Calculated properties

Task: estimate the PBEsol + Kubo-Greenwood result for randomly distributed substitutional Ti on Cu sites in Cu in Fm3̄m (2.9 per 100 lattice sites, atoms at rest, averaged over directions).
Answer: electrical resistivity in the T → 0 limit 28.4 μΩ·cm and specific residual resistivity of the defects ρ0/c 9.8 μΩ cm per % of sites

Task: estimate the PBEsol + Kubo-Greenwood result for randomly distributed substitutional Nb on Ir sites in Ir in Fm3̄m (2.9 per 100 lattice sites, atoms at rest, averaged over directions) (remark: spin-orbit coupling, which is left out, would probably raise it).
Answer: electrical resistivity in the T → 0 limit 7.2 μΩ·cm and specific residual resistivity of the defects ρ0/c 2.5 μΩ cm per % of sites

Q: What does LDA + Kubo-Greenwood on PBEsol geometries give for randomly distributed substitutional Cl on Si sites in TiSi₂ in Fddd (6.2 per 100 lattice sites, or 9% of the Si sites, atoms at rest, averaged over directions)?
A: The electrical resistivity in the T → 0 limit is 102 μΩ·cm and the specific residual resistivity of the defects ρ0/c is 16 μΩ cm per % of sites.